First-principles data

InGaP2 (100) (P-4m2) [zincblende (110)]/Sb2S3 (100) (Pnma) by r2SCAN+rVV10 with HSE06 band edges => valence band discontinuity ΔEv (positive if higher in the film) 0.868 eV, conduction band discontinuity ΔEc (positive if higher in the film) 0.863 eV